CoPd2NiGe4 in Pm, -0.5% biaxial strain in the (001) plane | DFT (PBE) | first-shell Pd bond distance (max.) 2.936 angstrom | relative change in the (001) interplanar spacing 0.521 %
TiVCN in P4/mmm, +1% strain applied along the [001] axis | GFN1-xTB (tight binding) | volume per atom 8.8 A^3/atom
delta-TiN, (110) biaxial strain, ε = +2% | DFT-LDA | density of electronic states g(E) within roughly 0.2 eV on either side of the Fermi level 0.423 states/eV per atom | mean Fermi velocity ⟨vF⟩ 6.968 10⁵ m/s
ordered Sr0.5Ba0.5ZrO3 in Pmm2 | DFT (PBEsol) | conduction-band effective mass 0.56 m_0
TaNb2N3 in Amm2, -2% strain applied along the [100] axis | MACE-MPA-0 (machine-learned potential) | volume per atom 10.8 A^3/atom
Ag2TeO3 in Pma2 | r²SCAN+D3(BJ) | calculated bandgap energy 1.67 eV
ordered Sn0.4Ge0.6Te in C2/m, (001) biaxial strain, ε = +1% | rev-vdW-DF2 | volume per atom 30.7 A^3/atom
ordered Sn0.25Ge0.75S in C2/m | PET-MAD-S 1.6 (machine-learned potential) | lowest Γ-point phonon frequency excluding acoustic modes (imaginary reported as negative) -101.9 cm^-1
CuCr4VS8 in F-43m, (001) biaxial strain, ε = -1.5% | DFT (PBE) (remark: not the ground state) | magnetic moment 0.71 μB per atom
Al2Sn2O7 in C2/m | r2SCAN meta-GGA | volume per atom 12.8 A^3/atom
ordered Ba0.5Sr0.5PbO3 in Fm-3m, at the lattice parameters of BaSrTi2O6 | WC | calculated bandgap energy 0.00 eV
Li4H4SeSO10 in P1, +1% strain applied along the [100] axis | DFT (PBEsol) | conduction-band effective mass 1.10 m_0